First-principles data

second intermediate in Si–O bond cleavage of Si(OSiH3)(OH)2-OSiH3 (SiO2 cluster model) by H3PO4 in water, 1 further explicit water, etchant at 1 mol/L, associative path; at this point: adduct by B3LYP-D4/C-PCM => d(Si–O) for the bond to the leaving group 1.905 Å
transition state of the first step in aqueous-phase Si-O cleavage of the SiO2 model compound Si(OSiH3)F2-OSiH3 by H2O, 6 further explicit waters, in pure water, associative path; at this point: Si-O forms by B3LYP-D4/C-PCM => d(Si–O) for the bond to the leaving group 1.613 Å, modulus of the imaginary frequency ωi 149 cm^-1, incipient Si–O bond length 2.258 Å, forming bond–leaving group bond angle 83 °
first transition state in the aqueous cleavage of the Si-O bond of Si(NH2)(OH)2-OSiH3 (a cluster model of silicon oxynitride) by F⁻ with NH4⁺, 3 further explicit waters, etchant at 1 mol/L, its parts already together, associative path; at this point: Si-F forms by B3LYP-D4/C-PCM => d(Si–O) for the bond to the leaving group 1.670 Å, modulus of the imaginary frequency ωi 140 cm^-1, incipient Si–F bond length 2.234 Å, forming bond–leaving group bond angle 178 °
the second transition state in the aqueous cleavage of the Si-O bond of Si(C(CH3)3)(OH)2-OSiH3 (a cluster model of a low-k film or a silane's monolayer) by HF with H3O⁺, 3 further explicit waters, etchant at 1 mol/L, its parts already together, associative path; at this point: H transfer by B3LYP-D4/C-PCM => d(Si–O) for the bond to the leaving group 1.826 Å, modulus of the imaginary frequency ωi 324 cm^-1
intermediate in the aqueous cleavage of the Si-O bond of Si(CH3)2(OH)-OH (a cluster model of a low-k organosilicate) by OH⁻, 3 further explicit waters, etchant at 1 mol/L, associative path; at this point: adduct by B3LYP-D4/C-PCM => d(Si–O) for the bond to the leaving group 1.861 Å
third transition state in the aqueous cleavage of the Si-O bond of SiF3-OHf(OH)3 (a cluster model of a silicate of Hf) by acid hydrolysis with H3O⁺, 3 further explicit waters, etchant at 1 mol/L, associative path; at this point: Si-O breaks by B3LYP-D4/C-PCM => d(Si–O) for the bond to the leaving group 2.543 Å, modulus of the imaginary frequency ωi 82 cm^-1
first transition state in the aqueous cleavage of the Si-O bond of SiF-O at a corner of the cube Si8O12, whose other corners bear H (a cluster model of SiO2) by water (helped by H3PO4), 3 further explicit waters, etchant at 1 mol/L, associative path; at this point: Si-O forms and H transfer by B3LYP-D4/C-PCM => d(Si–O) for the bond to the leaving group 1.660 Å, modulus of the imaginary frequency ωi 525 cm^-1, incipient Si–O bond length 1.849 Å, forming bond–leaving group bond angle 86 °
first transition state in the aqueous cleavage of the Si-O bond of Si(NH2)(OH)2-OSiH3 (a cluster model of silicon oxynitride) by HF2⁻ with NH4⁺, 3 further explicit waters, etchant at 1 mol/L, its parts already together, associative path; at this point: Si-F forms by B3LYP-D4/C-PCM => d(Si–O) for the bond to the leaving group 1.620 Å, modulus of the imaginary frequency ωi 107 cm^-1, incipient Si–F bond length 2.458 Å, forming bond–leaving group bond angle 80 °
first transition state in the aqueous cleavage of the Si-O bond of Si(CH3)(OH)2-OSi(OH)3 (a cluster model of a low-k organosilicate) by water (helped by NH3), 3 further explicit waters, etchant at 1 mol/L, associative path; at this point: Si-O forms by B3LYP-D4/C-PCM => d(Si–O) for the bond to the leaving group 1.649 Å, modulus of the imaginary frequency ωi 183 cm^-1, incipient Si–O bond length 2.308 Å, forming bond–leaving group bond angle 81 °
first intermediate in the aqueous cleavage of the Si-O bond of Si(OH)3-OGe(OH)3 (a cluster model of SiGe's oxide) by H3PO4 with H3O⁺, 3 further explicit waters, etchant at 1 mol/L, its parts already together, associative path; at this point: adduct by B3LYP-D4/C-PCM => d(Si–O) for the bond to the leaving group 1.661 Å
gas-phase silylation Ir(acac)(CO)2 + Si2Cl6 → Ir(SiCl3)(CO)2 + SiCl3OC(CH3)(CHC(CH3)(O)), acac: acetylacetonate by ωB97X-D3(BJ) (remark: an atom bridges the metal and another atom in the product) => Si-O distance (new bond, second product) 1.72 Å, Si–O Mayer bond order in the second product (new bond) 1.65, charge on the silicon centre in the second product by Hirshfeld partitioning 0.38 e
gas-phase reaction SiH3OCH3 + H2 → SiH4 + CH3OH by ωB97X-D3(BJ) => bond length r(Si–O) (reactant 1, reacting bond) 1.65 Å, BO_Mayer(Si–O) of the reacting bond in reactant 1 1.13, q_Hirshfeld(Si) in the first reactant 0.38 e, d(H–H) of the reacting bond in the second reactant 0.76 Å, Mayer bond order of the reactive hydrogen–hydrogen bond in reactant 2 1.00
first transition state in the aqueous cleavage of the Si-O bond of Si(OH)-O at a corner of the cube Si8O12, whose other corners bear H (a cluster model of SiO2) by HF with H3O⁺, 3 further explicit waters, etchant at 1 mol/L, its parts already together, associative path; at this point: Si-F forms and H transfer by B3LYP-D4/C-PCM => d(Si–O) for the bond to the leaving group 1.628 Å, modulus of the imaginary frequency ωi 255 cm^-1, incipient Si–F bond length 2.148 Å, forming bond–leaving group bond angle 81 °
intermediate in the aqueous cleavage of the Si-O bond of Si(OH)3-OTi(OH)3 (a cluster model of a silicate of Ti) by HF with H3O⁺, 3 further explicit waters, etchant at 1 mol/L, its parts already together, associative path; at this point: adduct by B3LYP-D4/C-PCM => d(Si–O) for the bond to the leaving group 1.775 Å, Si–F distance to the incoming group 1.724 Å, angle between the newly formed bond and the leaving-group bond 179 °
TS1 of the acid hydrolysis, with H3O⁺ in aqueous solution, of the Si-O bond linking SiF3 and OSi(OH)3 in a SiO2 cluster model, 2 further explicit waters, etchant at 1 mol/L, associative path; at this point: Si-O forms by B3LYP-D4/C-PCM => d(Si–O) for the bond to the leaving group 1.607 Å, modulus of the imaginary frequency ωi 168 cm^-1, incipient Si–O bond length 2.206 Å, forming bond–leaving group bond angle 84 °
transition state of the first step in aqueous-phase Si-O cleavage of the SiO2 model compound SiF3-OSiH3 by H2O, 4 further explicit waters, in pure water, associative path; at this point: Si-O forms by B3LYP-D4/C-PCM => d(Si–O) for the bond to the leaving group 1.596 Å, modulus of the imaginary frequency ωi 129 cm^-1, incipient Si–O bond length 2.270 Å, forming bond–leaving group bond angle 87 °